DFT results

Compound  Space group  Case  Method  Result
hexagonal Ru3Ir2  P-6m2  manganese substituting for iridium (Mn_Ir) (site 2 of 2), 25% Mn doping  vdW-DF3-opt1  electronic density of states near the Fermi level (within about 0.4 eV) 0.923 states/eV per atom
orthorhombic Hf2TiRu4Al  Pmmm  -  hybrid DFT (HSE06)  electronic density of states near the Fermi level (within about 0.4 eV) 0.257 states/eV per atom; modulus of rigidity (Hill average) 119.8 GPa; Hill-averaged Young's modulus 304.8 GPa; highest Γ-point phonon frequency of the simulation cell 313.0 cm⁻¹; Poisson's ratio (Hill) 0.272; longitudinal sound speed in the polycrystalline material 5.806 km s⁻¹